Computed values

Q: What does r2SCAN on HSE06 geometries give for a vanadium interstitial in silicon (Si) (charge +1, spin 2, about D2d symmetry, nucleus: Si with 4 Si at 2.35 to 2.36 Å, 6.1 Å from the atom with the most spin, mean of 8 alike) (remark: the ground state is unsure; the isotropic part lacks core polarization)?
A: The isotropic hyperfine constant a(²⁹Si) is -1.99 MHz and the silicon-29 dipolar hyperfine coupling constant (A∥ − A_iso)/2 is -0.22 MHz.

Q: What does DD-PBE0 on HSE06 geometries give for the F–As complex (F_i–As_Si) in low quartz (silica) (charge +1, spin 1/2, about C1 symmetry, nucleus: Si with 4 O at 1.59 to 1.65 Å, 2.88 Å from the atom with the most spin) (remark: the isotropic part lacks core polarization)?
A: The isotropic hyperfine constant a(²⁹Si) is 13.5 MHz and the silicon-29 dipolar hyperfine coupling constant (A∥ − A_iso)/2 is 0.60 MHz.

Q: What does PBEsol on HSE06 geometries give for the vacancy–Al complex (VC–AlSi) in 4H-silicon carbide (4H polytype, charge 0, spin 1/2, on the hexagonal site of C and the quasi-cubic site of Si, about Cs symmetry, nucleus: Si with 3 C at 1.87 to 1.90 Å, 3.22 Å from the atom with the most spin, mean of 2 alike) (remark: the isotropic part lacks core polarization)?
A: The isotropic hyperfine constant a(²⁹Si) is -62.3 MHz and the silicon-29 dipolar hyperfine coupling constant (A∥ − A_iso)/2 is -9.21 MHz.

Task: estimate the DD-PBE0 on HSE06 geometries result for a substitutional Y impurity at the Si site (YSi) in β-silicon nitride (charge +1, spin 1, about Cs symmetry, nucleus: Si with 4 N at 1.73 to 1.75 Å, 3.32 Å from the atom with the most spin, mean of 2 alike) (remark: the isotropic part lacks core polarization).
Answer: isotropic hyperfine constant a(²⁹Si) 2.94 MHz and silicon-29 dipolar hyperfine coupling constant (A∥ − A_iso)/2 -0.43 MHz